{"compound": "tetragonal H10K4Li2Sm3", "space_group": "I4/mmm, #139", "method": "DFT-PBE", "volume [Å³/atom]": 20.0}
{"compound": "orthorhombic CsF6MoPd", "space_group": "Imma, #74", "method": "DFT-r2SCAN", "largest atomic moment [μB]": 1.58, "magnetisation [T]": 0.07, "lead of parallel spins over the best other order [meV per magnetic atom]": -104}
{"compound": "Sc3Ni2GaAl3", "space_group": "P-6", "method": "DFT-r2SCAN", "energy of formation [eV/atom]": -0.69}
{"compound": "orthorhombic Al2CoZr", "space_group": "Cmcm, #63", "method": "DFT-r2SCAN", "energy of formation [eV/atom]": -0.54}